Calculated properties

Formula  Symmetry  Functional  Energy of formation [eV/atom]
rhombohedral Rb3SnBr6  R-3, no. 148  DFT-r2SCAN  -1.53
monoclinic Zr3NbC4  C2/m, no. 12  DFT-r2SCAN  -0.93
monoclinic Cu2GeSe2S  Cc, no. 9  r2SCAN+rVV10  -0.31
Sr3AlGe2  C2/m  DFT-r2SCAN  -0.54